Calculated properties

| Formula | Space group | Theory | Incompressibility [GPa] |
|---|---|---|---|
| Nb₄Mo | I4/m | DFT (PBEsol) | 198 |
| GaAlPSb | Pmc2₁ | DFT (PBEsol) | 66 |
| CsLiS | P-6m2 | DFT (PBEsol) | 26 |
| NbW₂MoSi₈ | Cmmm | PET-OMat-S (machine-learned potential) | 200 |